reaction Ru(EtCp)2(g) + 14 NH3(g) → Ru(s) + 14 HCN(g) + 23 H2(g) by rev-vdW-DF2 (remark: this method missed its lab check, putting depositions too far uphill) → reaction energy (electronic) 30.83 eV, free energy of reaction, ΔGr, at 200 °C and a partial pressure of 1 bar for each gas 11.30 eV, free energy of reaction, ΔGr, at 300 °C and a partial pressure of 1 bar for each gas 8.34 eV, free energy of reaction, ΔGr, at 400 °C and a partial pressure of 1 bar for each gas 5.32 eV
a-GaZnO (Ga:Zn = 2:1), O vacancy holding one H (charge 0; as H on metal; the missing O was bonded to 2 Ga and 1 Zn; nearest metals Ga at 1.7 Å, Ga at 2.1 Å, Zn at 2.2 Å, Ga at 3.1 Å and Ga at 3.3 Å) by LAK on r2SCAN geometries (remark: not checked against measurements; a learned potential made the glass; it may ionize in a larger cell; this form is never the stable one in HSE06) → standard deviation σ of the entire In, Ga and H hyperfine pattern in ESR 141.3 mT, rms width of the whole ESR spectrum from In, Ga and H hyperfine coupling with the dominant nucleus omitted 3.0 mT, PR_spin (fraction of cell, ≈170 atoms) 0.028
baddeleyite-type HfO2, point defect Ir_{i}, net spin 1 μB at charge 0 and 0 μB at charge -1, in a metastable form at charge 0 by DD-r2SCAN (remark: one charge is never the lowest (negative U); such values missed their lab check) → relaxation energy in charge state 0, from the equilibrium geometry of charge state -1 1.10 eV, HR factor, q = 0, starting at the q = -1 geometry 31, effective phonon frequency ħΩ for charge state 0 in the 0/-1 configuration coordinate diagram 29 meV, relaxation energy in charge state -1, from the equilibrium geometry of charge state 0 1.16 eV, HR factor, q = -1, starting at the q = 0 geometry 32, effective phonon frequency ħΩ for charge state -1 in the 0/-1 configuration coordinate diagram 30 meV
bixbyite In2O3 (Ia-3), (H_{i}–F_{i}) defect complex, charge +1, spin 1/2, about C1 symmetry, nucleus: F with 3 In at 2.14 to 2.40 Å and 1 O at 2.43 Å, part of the defect, 4.72 Å from the atom with the most spin by PBEsol on HSE06 geometries (remark: the defect's images may have set the spin's place; in a test radical the isotropic part was over 25% off the all-electron value) → isotropic ¹⁹F hyperfine coupling constant -1.43 MHz, anisotropic ¹⁹F hyperfine constant b (A∥ = a + 2b) 48.3 MHz
aqueous cleavage of the Si-O bond of Si(OH)3-OC2H5 (a cluster model of deposited SiO2) by acid hydrolysis with H3O⁺, 3 further explicit waters, etchant at 1 mol/L, associative path by ωB97M-V/C-PCM//B3LYP-D4 (remark: this method missed its lab check; the change with temperature is unreliable; probably too high, as the hydronium must stay beside the bond) → log10 k (Eyring, per bond, k in s⁻¹, 80 °C, 1 M etchant) 1.2, log10 k (Eyring, per bond, k in s⁻¹, 160 °C, 1 M etchant) 1.3
Mo_n cluster (n = 5) adsorbed on a 1T-phase PtSe2 monolayer, lowest form found, unreacted with the surface by r2SCAN+rVV10 (remark: this method missed its lab check; rests on an intact structure that is metastable against reacting with the surface) → per-atom dissociation energy of the supported cluster into isolated adatoms 1.66 eV, reaction energy for cluster(N) → cluster(N−1) + isolated adatom, all adsorbed 2.59 eV, E/atom above the bulk metal 2.70 eV, mean adsorption energy per atom relative to free atoms (positive = exothermic) 3.29 eV, energy cost of dividing into two surface-bound clusters with 3 and 2 atoms 3.08 eV
amorphous In-Ga-Zn-O (In:Ga:Zn = 1:4:1), O atom (bonded to 3 Ga; 3.57 Å from the defect) at an O vacancy holding two H (charge +2; as one H on metal and a hydroxyl; the missing O was bonded to 1 In and 2 Ga; nearest metals Ga at 1.6 Å, Ga at 2.0 Å, In at 2.6 Å, Ga at 3.2 Å and Ga at 3.3 Å) by HSE06 on r2SCAN geometries (remark: such values missed their lab check; a learned potential made the glass) → nuclear quadrupole coupling constant C_Q of ¹⁷O 4.15 MHz
α-cristobalite SiO2(101) slab bearing 4.9 single silanols (≡Si-OH) per square nanometer of surface, band of the O-H stretch of OH bonded to Hf and Si (one mode per cell) at the reacting site after the step Hf-O-H* + SiCl4 → Hf-O-SiCl3* + HCl (earlier: HfCl4 binds at O-H and loses Cl as HCl, then H2O replaces the grafted group's Cl with OH, releasing HCl (three times)), 1.6 nm² cell by r2SCAN+rVV10 (remark: the product may have lower forms) → average length of the stretching bonds 0.969 Å, axial component of the bond's Cartesian interatomic force constant 46.5 eV/Å²